Simulation summary

[r²SCAN] Nb2RuPd in No. 123: Nb 4d PDOS at EF (states/eV/Nb atom) = 1.01, Ru 4d PDOS at EF (states/eV/Ru atom) = 0.63, Pd 4d PDOS at EF (states/eV/Pd atom) = 0.27
[r2SCAN+rVV10] Ba3Pd4Bi4 in Pmmm: cell volume per atom = 28.9 Å³ per atom
[r2SCAN+rVV10] LaAcS3 in Pnma: average Bader volume per La atom = 21.0 Å^3, average Bader volume per Ac atom = 23.7 Å^3, average Bader volume per S atom = 29.0 Å^3
[r²SCAN] Pu2C2I in C2/c: magnitude of ms(Pu) with SOC = 4.11 μB
[r²SCAN] La3Rh2Zn in No. 123: 3d-projected electron count per Zn site in the occupied bands = 9.9, EF-referenced center of mass of the occupied Zn 3d partial DOS = -7.31 eV
[r²SCAN] LiCu2O3 in No. 59: spectral reflectance R(λ) at 450 nm = 41 %, spectral reflectance R(λ) at 550 nm = 38 %, spectral reflectance R(λ) at 633 nm = 35 %, spectral reflectance R(λ) at 650 nm = 35 %
[r2SCAN+rVV10] Rb3VTeSe3 in No. 160: conduction-band effective mass = 1.60 m0
[r2SCAN + spin-orbit coupling] FrLiZnTe2 in No. 119: SOC-induced split-off energy of the valence band = 0.92 eV, hole-band spin splitting = 0.00 meV, valence-band linear Rashba/Dresselhaus spin-splitting coefficient = 0.06 eV Å, spin-splitting energy ΔE (CB) = 1 meV, spin-splitting parameter α of the conduction band = 0.18 eV Å
[r2SCAN + spin-orbit coupling] Ba4Sb4Se11 in No. 58: hole-band spin splitting = 0.00 meV, valence-band linear Rashba/Dresselhaus spin-splitting coefficient = 0.00 eV Å, spin-splitting energy ΔE (CB) = 0.00 meV, spin-splitting parameter α of the conduction band = 0.00 eV Å
[HSE06] K2CaZrSe4 in P2/m: calculated energy gap = 1.52 eV
[r²SCAN] Ir2NiGa in P4/mmm: electric field gradient Vzz at Ni = 1.61 ×10²¹ V/m², Ni quadrupolar asymmetry parameter ηQ = 0.00, absolute value of the nuclear quadrupole coupling constant of nickel = 6.30 MHz, highest NQR transition frequency for Ni = 3.15 MHz, electric field gradient Vzz at Ga = 1.77 ×10²¹ V/m², Ga quadrupolar asymmetry parameter ηQ = 0.00
[r²SCAN] HfPd4Pt4 in No. 139: absolute value of the nuclear quadrupole coupling constant of palladium = 42.4 MHz, highest NQR transition frequency for Pd = 12.0 MHz
[HSE06] La3GdN4 in No. 1: calculated energy gap = 1.57 eV
[r²SCAN] BaHg in No. 221: ε2^inter(0.5 eV) = 28, ε2^inter(0.75 eV) = 25, ε2^inter(1 eV) = 29, ε2^inter(1.25 eV) = 17, ε2^inter(1.5 eV) = 12, ε2^inter(2 eV) = 10
[r²SCAN] La4Ni3Au in No. 25 (remark: metallic, and in good metals electrons carry most of the heat): ratio of bulk to shear moduli (K/G) = 4.11, vl = 3.19 km/s, shear wave velocity = 1.37 km/s, average sound velocity = 1.55 km/s, ΘD = 159 K, glass limit of κ_lat = 0.40 W/mK
[r²SCAN] Ca2Co in No. 139: total magnetic moment per atom = 0.00 μB per atom